First-principles data

film of I4₁/amd Mo₂N(001) on Fm3̄m CrN(100) | r²SCAN+rVV10 (remark: this method failed a lab check: work of separation) | work of separation: 3.96 J/m^2
film of F4̄3m AlAs(110) on P3̄m1 CaI₂(0001) | r²SCAN+rVV10 | work of separation: 0.183 J/m^2 | minimum atom–atom distance between film and substrate: 3.90 Å | interface dipole barrier: 0.216 eV
2L-IrNiTe₄ | r²SCAN+rVV10 (remark: this method failed a lab check: work of separation) | work of separation: 0.729 J/m^2
Cmcm NiB(010) on R-3m LiPb(01-12), fit 2 | r²SCAN+rVV10 | work of separation: 1.80 J/m^2 | minimum atom–atom distance between film and substrate: 2.40 Å | interfacial contact potential: 1.32 eV
film of F4̄3m VFeSb(100) on Pm3̄m BaSnO₃(100), fit 2 | r²SCAN+rVV10 | work of separation: 2.24 J/m^2 | minimum atom–atom distance between film and substrate: 1.78 Å | interface dipole barrier: 0.511 eV
alpha-Th | r2SCAN | shear modulus μ: 41.5 GPa | Young's modulus: 99.8 GPa; vs experiment: shear modulus 27 GPa, Young's modulus 69.83 GPa (cubic, 298 K)
film of P6₃/mmc Dy(0001) on P6/mmm TaB₂(101̄1), fit 3 | r²SCAN+rVV10 | work of separation: 3.22 J/m^2 | minimum atom–atom distance between film and substrate: 2.55 Å | interfacial contact potential: -1.19 eV
junction between In₀.₃₁₂₅Al₀.₆₈₇₅As₀.₁₈₇₅Sb₀.₈₁₂₅ and In₀.₁₈₇₅Ga₀.₈₁₂₅Sb, strained to InAs (001) | HSE06+SOC | conduction band offset (In₀.₁₈₇₅Ga₀.₈₁₂₅Sb relative to In₀.₃₁₂₅Al₀.₆₈₇₅As₀.₁₈₇₅Sb₀.₈₁₂₅): -0.510 eV | valence band offset (In₀.₃₁₂₅Al₀.₆₈₇₅As₀.₁₈₇₅Sb₀.₈₁₂₅ relative to In₀.₁₈₇₅Ga₀.₈₁₂₅Sb): -0.389 eV | calculated band gap Eg of In₀.₃₁₂₅Al₀.₆₈₇₅As₀.₁₈₇₅Sb₀.₈₁₂₅: 1.34 eV | calculated band gap Eg of In₀.₁₈₇₅Ga₀.₈₁₂₅Sb: 0.439 eV
Be₂Sn₂SbP₃ (C2) | r2SCAN | total magnetic moment per atom: 0.00 μB/atom
film of Fm3̄m Cu(100) on Cmcm HfGe₂(010) | r²SCAN+rVV10 | work of separation: 2.94 J/m^2 | minimum atom–atom distance between film and substrate: 2.47 Å | interfacial contact potential: 0.692 eV
Pnma BaH2(100) on R-3m NaErS2(10-14) | r²SCAN+rVV10 with HSE06 band edges (remark: 4f levels left out) | valence band offset (BaH₂ relative to NaErS₂): 0.00259 eV | conduction band offset (BaH₂ relative to NaErS₂): 0.748 eV
film of Pm3̄m CsPbBr₃(110) on Pm3̄m BaSnO₃(110), fit 2 | r²SCAN+rVV10 | work of separation: 0.918 J/m^2 | minimum atom–atom distance between film and substrate: 2.47 Å | interface dipole barrier: 1.13 eV